Task: estimate the PBEsol result for cubic TiPtSi (F4̄3m, #216) (at 8 GPa).
Answer: lowest optical-branch frequency at the BZ center (negative for an imaginary mode) 279.2 cm-1, mean phonon thermal conductivity κ_ph at a temperature of 300 K 42.66 W/m-K and isotopically pure lattice thermal conductivity κ_pure at 300 K, averaged over x, y and z 44.87 W/m-K

Q: What does PBEsol give for tetragonal CaYPt₂ (P4/mmm, #123) (+1.5% uniaxial strain along [001], other dimensions held)?
A: The lowest optical-branch frequency at the BZ center (negative for an imaginary mode) is 71.79 cm-1.

Q: What does r2SCAN+rVV10 give for triclinic MoN₂F₄ (P1̄, #2) (+1.6% uniaxial strain along [100], other dimensions held) (remark: doubtful: a control may not isolate what it is meant to, or may not be quite as described)?
A: The lowest optical-branch frequency at the BZ center (negative for an imaginary mode) is 23.58 cm-1.

Q: What does PBEsol give for monoclinic Ca₃NF₃ (P2₁/m, #11)?
A: The lowest optical-branch frequency at the BZ center (negative for an imaginary mode) is 77.44 cm-1, the average high-frequency dielectric constant is 3.308 and the long-wavelength refractive index n_∞ averaged over polarisation directions is 1.819.

Task: estimate the PBEsol result for monoclinic Cu₂CdSiS₄ (Pc, #7).
Answer: lowest optical-branch frequency at the BZ center (negative for an imaginary mode) 53.36 cm-1

Task: estimate the PET-OMat-S (machine-learned potential) result for tetragonal ScZr₃ (P4/mmm, #123).
Answer: lowest optical-branch frequency at the BZ center (negative for an imaginary mode) 81.94 cm-1

Q: What does r²SCAN give for trigonal Al₆P₅As (P3m1, #156) (at 1 GPa)?
A: The lowest optical-branch frequency at the BZ center (negative for an imaginary mode) is 59.80 cm-1, the mean phonon thermal conductivity κ_ph at a temperature of 300 K is 59.87 W/m-K, the phonon thermal conductivity perpendicular to the c-axis at 300 K is 73.07 W/m-K and the isotopically pure lattice thermal conductivity κ_pure at 300 K, averaged over x, y and z is 59.87 W/m-K.

Task: estimate the PBEsol result for monoclinic PbCO₂Cl (C2/m, #12) (+2% biaxial strain in the (010) plane, other dimensions held).
Answer: lowest optical-branch frequency at the BZ center (negative for an imaginary mode) 33.35 cm-1, average high-frequency dielectric constant 4.532 and long-wavelength refractive index n_∞ averaged over polarisation directions 2.129